DFT results

When 4H-SiC:V (P63mc, 1.56% of Si sites, [V] = 7.6×10²⁰ cm⁻³) (periodic array of neutral dopants, site beside 4 C (quasi-cubic), at the undoped r2SCAN lattice, site symmetry m, no spin-orbit coupling) is calculated with TASK on r²SCAN geometries (remark: not checked against measurements; another form is close in energy, and other methods may prefer it), the average energy of the spin-minority V d-derived level within the conduction band, referenced to the valence-band maximum is 3.40 eV, the minimum energy of the minority-spin V d band within the conduction band, measured from the valence-band edge is 2.80 eV, the upper edge of the minority-spin vanadium d level in the conduction band above the valence-band maximum is 4.18 eV, the fractional occupation of the conduction-band V d level in the minority spin channel is 0.0 % and the percentage of the minority-spin V d level in the conduction band residing on the V atom is 61 %.